Computed values

Task: estimate the r²SCAN result for LaPtCd2 (Cmcm).
Answer: mass per unit volume 9.94 g cm⁻³, ΔE vs. competing phases -27 meV atom⁻¹, E$_{coh}$ per atom 3.70 eV/atom and D(E$_F$) 0.38 per eV per atom

Task: estimate the r2SCAN+rVV10 result for Se$_6$Br$_2$ (C2).
Answer: mass per unit volume 4.62 g cm⁻³ and ΔE vs. competing phases 31 meV atom⁻¹